Compound, Symmetry, System, Theory, Remark, Result
ordered Sc0.5Al0.5N, #160, -0.8% uniaxial strain along [1-100], DFT (LDA), doubtful, orientationally averaged effective hole mass (harmonic average) 2.232 m_0
Cs4Cl3F, Pm-3m, -, PET-OMAD-S (machine-learned potential), -, average volume per atom 38.1 Å³ per atom
Ag2 Al1 Cu1, #156, -, DFT (r2SCAN), -, "electronic density of states near the Fermi level (within about 0.2 eV) 0.256 states/eV per atom; ⟨v_F⟩ 9.066 10⁵ m/s; ħω_p (directional average) 7.141 eV; in-plane Drude plasma frequency 7.185 eV; Drude plasma frequency for light polarized along c 7.051 eV; product of resistivity and electron mean free path, averaged over directions 10.56 10⁻¹⁶ Ω m²"
Al1 Mo1 Ru2, #123, -, DFT-PBEsol, -, lowest q = 0 optical phonon frequency ν_opt (minus sign if imaginary) 116.3 1/cm